1. NbFeIrAl (F-43m, cubic): HSE06 hybrid DFT (remark: doubtful: the run may have ended in a false, metastable or unconverged electronic or spin state) density of states within about 0.2 eV of the Fermi energy 0.775 states/eV per atom, spin polarization ratio near the Fermi energy -16.07 %, largest single-site spin moment (m_max) 2.905 μB